## Si(100)-p(2×2) + 6.8 H/nm², adsorbed on the bare buckled-dimer surface, removal of one surface atom as SiH2(g), 1.18 nm² cell
RPBE//r²SCAN+rVV10 results
remark: not checked against measurements; an upper bound
removal energy at the easiest site found, with any ligands taken from the surface: 5.65 eV